{"formula": "GeBr2Cl2", "sg": "F-43m", "case": "gap: HSE06", "xc": "the Bethe-Salpeter equation (on r²SCAN's bands, from HSE06's gap)", "first optically allowed excitonic transition energy (using the HSE06 bandgap) [eV]": 2.67}